DFT results

| formula | symmetry | system | method | calculated band gap [eV] | measured |
|---|---|---|---|---|---|
| Ni3GeTe2 | No. 194 | - | PBEsol+DMFT | 0.00 | - |
| LiC2N3 | No. 63 | - | LDA | 3.44 | - |
| Li9NSe3 | Pm-3m | - | HLE16 | 3.55 | - |
| tribarium tungstate (Ba3WO6) | No. 225 | under 15 GPa | r²SCAN | 2.99 | - |
| copper nickel oxide CuNiO2 | No. 98 | +3% (100) biaxial strain, out-of-plane dimension fixed | HSE06 | 0.00 | CuNiO2 (phase not stated): band gap = 2.4 eV (sol-gel film on p-Si) |
| gold germanide Au3Ge | No. 221 | - | HSE06 | 0.00 | - |
| Hg4ZnS4Se | R3m | - | HSE06 | 0.66 | - |
| ZrSi3C2Ge2 | No. 8 | under 1.5 GPa | SCAN | 0.00 | - |